Formula & System & Method & Shortest H–Ir bond length between adsorbate and surface [angstrom] \\
\hline
H adatom on Si-terminated IrSi(011) (axes b < a < c) at an Cl precoverage of 5.1 nm⁻² & lateral cell area: 1.57 nm² & rev-vdW-DF2 & 1.60 \\